crystal & space group & case & functional & remark & result \\
\hline
niobium monophosphide & I4$_1$md, No. 109 & unsupported 0.66-nm-thick nanosheet with (112) faces, made, 6-atomic-layer slab, asymmetric termination, ordered Cl adsorption on the Nb-terminated top side at a coverage of 3.4 × 10¹⁴ atoms/cm² & PBEsol on rescaled r2SCAN geometries & functionals differ widely on its moments & density of states at the Fermi level (per atom of the conductor) 0.788 states/(eV atom) \\
Ti$_{45}$C$_{30}$N$_{25}$ in amorphous form & - & melt-and-quench method & DFT (PBEsol) & some light atoms bonded to each other; a learned potential made the glass & density of states at the Fermi level 0.37 states/(eV atom) \\
NiSi2 & Fm-3m & randomly placed Pt atoms on Ni sites, 2.9 per 100 lattice sites, or 9% of the Ni sites & r2SCAN on PBEsol geometries & - & density of states at the Fermi level 0.25 states/(eV atom) \\
Mo & Im-3m & randomly placed F atoms on Mo sites, 6.0 per 100 lattice sites & r2SCAN on PBEsol geometries & many defects may have changed form on relaxing & density of states at the Fermi level 0.58 states/(eV atom) \\
Ru & P63/mmc & randomly placed Cu atoms on Ru sites, 3.1 per 100 lattice sites & DFT (PBEsol) & - & density of states at the Fermi level 0.85 states/(eV atom) \\
zirconium mononitride & Fm$\bar{3}$m, No. 225 & unsupported 2.98-nm-thick nanosheet with (100) faces, made, number of atomic layers N = 13 & PBEsol + non-self-consistent spin-orbit coupling on rescaled r2SCAN geometries & - & density of states at the Fermi level 0.316 states/(eV atom) \\
iridium & Fm$\bar{3}$m, No. 225 & randomly distributed substitutional Ga on Ir sites, concentration of 12.0 per 100 host sites & LDA on PBEsol geometries & - & density of states at the Fermi level 0.86 states/(eV atom) \\
ditantalum silicide & I4/mcm, No. 140 & free-standing [110] nanowire (d = 0.48 nm), 10 atoms per unit cell, composition Ta$_6$Si$_4$ & r2SCAN meta-GGA & magnetic here, unlike the bulk, perhaps spuriously; another spin state competes & density of states at the Fermi level 0.326 states/(eV atom) \\
TiSi2 & Fddd & free-standing 0.87 nm thick (111) film, with a the shortest axis and c the longest, 14 atomic layers, both faces Si-terminated and cut 0.28 Å above the next Si layer, with 4.4 N atoms/nm² adsorbed in an ordered layer on the top face & PBEsol on rescaled r2SCAN geometries & - & density of states at the Fermi level (per atom of the conductor) 0.525 states/(eV atom) \\
dimolybdenum nitride & I4$_1$/amd, No. 141 & free-standing [110] nanowire (d = 0.48 nm), 9 atoms per unit cell, composition Mo$_6$N$_3$ & RPBE on rescaled r2SCAN geometries & partly reconstructed from the ideal cut; functionals differ widely on its moments & density of states at the Fermi level 0.361 states/(eV atom) \\
copper dialuminide & I4/mcm, No. 140 & randomly distributed substitutional Co on Cu sites, concentration 36% on the copper sublattice, 11.9 per 100 sites overall & DFT (PBEsol) & - & density of states at the Fermi level 0.43 states/(eV atom) \\
vanadium disilicide & P6$_2$22, No. 180 & free-standing [2$\bar{1}$$\bar{1}$0] nanowire (d = 0.97 nm), 27 atoms per unit cell, composition V$_9$Si$_{18}$ & PBEsol on rescaled r2SCAN geometries & partly reconstructed from the ideal cut & density of states at the Fermi level 0.690 states/(eV atom) \\